{"formula": "non-crystalline InGaZnO4 formed by cooling at 3 kelvin per picosecond", "case": "Ga atom (neighbours O at 1.92, 1.97, 2.00, 2.02 and 2.06 Å; H at 1.72 Å; nearest metal Ga at 2.96 Å; 1.72 Å from the defect) at interstitial H (charge -1; as H on metal; nearest metals Ga at 1.7 Å, Zn at 1.8 Å, Ga at 2.5 Å, In at 2.9 Å and In at 3.2 Å)", "xc": "r2SCAN ΔSCF", "remark": "not checked against measurements; a learned potential made the glass; usually not the lowest form at this charge; without the cell's charged background, about 0.2 eV higher per unit of positive charge", "Ga 2p binding energy relative to the average for gallium in the defect-free film [eV]": -0.42}